{"compound": "Ni2Se3S", "system": "sheet", "method": "DFT (r2SCAN)", "electron affinity [eV]": 5.09}
{"compound": "SiSn", "space_group": "I-4m2", "system": "Ge-on-Sn substitution (Ge_Sn) (next to 4 Sn), x_Ge = 20%", "method": "DFT (r2SCAN)", "density of states within about 0.4 eV of the Fermi level [states/eV per atom]": 0.036}
{"compound": "In3Bi2SbS6", "space_group": "Cm", "method": "r²SCAN+rVV10", "remark": "doubtful: the cell and its end members may not have kept one structure", "energy of mixing from InBiS2 and InSbS2 in the R3m structure [meV/atom]": -7.061}
{"compound": "Zn2CuPd6", "space_group": "Fmmm", "system": "neutral H interstitial defect (H_i), supercell size: 27 atoms, reference: pure elements", "method": "GAM", "remark": "doubtful: it includes the strain energy of another functional's geometry", "defect formation energy [eV]": 0.07}